Computed values

At the transition-state theory on optB88-vdW//r2SCAN+rVV10 level, the reaction [C6H6N]* + MoOCl4 → Cl* + [C6H6N]MoOCl3 at a full inhibitor layer of aniline (bound by aniline + OH* → C6H6N* + H2O; 4.5 per nm²) on amorphous Al2O3 with 7.2 OH per nm² (1.11 nm² cell, gas at 10 Pa) (remark: not checked against measurements; a higher saddle may lie on the way; from a constrained structure, not a true saddle; one patch of a glass that a learned potential made; the adsorbed precursor is ionized, so this holds only at about one per cell; the constraint may raise the top; the slab has a lower form; with estimated vibrations) shows a log10 of the rate constant of the reaction from the adsorbed state in s⁻¹ (400 °C) of -15.1. According to ωB97M(2)//PBE0-D3(BJ), the gas-phase reaction RhCl3 + H2 → RhHCl2 + HCl (remark: not checked against measurements; a ground state's spin is unsure) has a reaction enthalpy at 298 K of -15.4 kJ/mol. According to r2SCAN-D4//ωB97X-D3(BJ), the gas-phase ion-pair formation e⁻ + Me2S → SMe⁻ + CH3⁺ + e⁻ (parent molecule: dimethyl sulfide) (remark: not checked against measurements) has a thermochemical threshold energy at 0 K of 11.30 eV. At the DFT-HSE06 level, Ge_Si–F_O in α-quartz SiO2 (charge 0, spin 1/2, about C1 symmetry, nucleus: O with 2 Si at 1.62 Å, 3.24 Å from the atom with the most spin) shows a principal ¹⁷O hyperfine value (smallest in size) of -8.46 MHz, a principal ¹⁷O hyperfine value (middle in size) of -8.50 MHz, a principal ¹⁷O hyperfine value (largest in size) of -14.4 MHz and a core-polarization part of the isotropic ¹⁷O hyperfine coupling of 1.23 MHz.